Computed values

Calculations on Cu on Ga's site in wurtzite GaN (P63mc) (charge +1, spin 3/2, about C3v symmetry) with DD-PBE0 on HSE06 geometries yield a net spin on all the Cu atoms of 0.84 electrons, a net spin on all the Ga atoms of 0.01 electrons and a net spin on all the N atoms of 2.15 electrons. With DD-PBE0 on HSE06 geometries, we obtain for a Cuᵢ center in zinc-blende Si₀.₅Ge₀.₅ (F4̄3m) (an ordered alloy, charge 0, spin 1/2, about Td symmetry) (remark: probably depends on the cell's size) a net spin on all the Cu atoms of 0.12 electrons, a net spin on all the Ge atoms of 0.31 electrons and a net spin on all the Si atoms of 0.56 electrons. With DD-PBE0 on HSE06 geometries, we obtain for a Cu(Ga) center in β-gallium(III) oxide (C2/m) (charge 0, spin 1, on the Ga site with 6 O at a mean 2.00 Å, about Cs symmetry) a net spin on all the Cu atoms of 1.11 electrons, a net spin on all the Ga atoms of 0.01 electrons and a net spin on all the O atoms of 0.88 electrons. Calculations on a Cu(Hf) center in monoclinic hafnia (P2₁/c) (charge -2, spin 1/2, about C1 symmetry) with HSE06 yield a net spin on all the Cu atoms of 0.75 electrons, a net spin on all the Hf atoms of 0.01 electrons and a net spin on all the O atoms of 0.24 electrons. With HSE06, we obtain for Cu on Hf's site in HfZrO4 (Pc) (polar orthorhombic phase, Hf and Zr in alternate (001) planes, charge +2, spin 3/2, about C1 symmetry) (remark: a lower, rearranged state exists) a net spin on all the Cu atoms of 0.00 electrons, a net spin on all the Hf atoms of -0.04 electrons, a net spin on all the O atoms of 3.09 electrons and a net spin on all the Zr atoms of -0.05 electrons. Calculations on a V(O)-Cu(Zn) pair in wurtzite zinc oxide (P6₃mc) (charge +2, spin 1/2, about Cs symmetry) with DD-PBE0 on HSE06 geometries yield a net spin on all the Cu atoms of 0.72 electrons, a net spin on all the O atoms of 0.27 electrons and a net spin on all the Zn atoms of 0.01 electrons. Calculations on a Cu(In) center in bixbyite indium(III) oxide (Ia3̄) (charge +1, spin 3/2, on the In site with 6 O at a mean 2.18 Å, about C1 symmetry) with HSE06 (remark: the ground state is unsure) yield a net spin on all the Cu atoms of 1.03 electrons, a net spin on all the In atoms of -0.03 electrons and a net spin on all the O atoms of 2.01 electrons. Calculations on Cu on Si's site in diamond cubic Si (Fd-3m) (charge +1, spin 1, about C3v symmetry) with PBEsol on HSE06 geometries (remark: the ground state is unsure) yield a net spin on all the Cu atoms of 0.28 electrons and a net spin on all the Si atoms of 1.72 electrons. With r2SCAN on HSE06 geometries, we obtain for a Cu(Ti) center in rutile titanium dioxide (P4₂/mnm) (charge -2, spin 1/2, about C2h symmetry) a net spin on all the Cu atoms of 0.69 electrons, a net spin on all the O atoms of 0.33 electrons and a net spin on all the Ti atoms of -0.01 electrons. Calculations on Cu on Zr's site in monoclinic ZrO2 (P21/c) (charge 0, spin 1/2, about C1 symmetry) with DD-PBE0 on HSE06 geometries yield a net spin on all the Cu atoms of 0.00 electrons, a net spin on all the O atoms of 1.03 electrons and a net spin on all the Zr atoms of -0.03 electrons. With DD-PBE0 on HSE06 geometries, we obtain for a Cuᵢ center in α-quartz silica (P3₂21) (charge +2, spin 1/2, about C1 symmetry) a net spin on all the Cu atoms of 0.85 electrons, a net spin on all the O atoms of 0.15 electrons and a net spin on all the Si atoms of 0.00 electrons.